Calculated properties

- ligand redistribution SnH(CH3)3(g) + AlH3(g) → SnH2(CH3)2(g) + AlH2(CH3)(g): ωB97X-D3(BJ) new Sn–H bond length in the first product 1.71 Å, Mayer's bond order for the new tin-hydrogen bond in the first-listed product 0.94, Hirshfeld charge of Sn in the first product 0.43 e, r(Al–C) for the bond formed in the second product 1.95 Å, Mayer bond order (MBO) of the newly formed Al–C bond in the second product 1.07, Al Hirshfeld charge (product 2) 0.52 e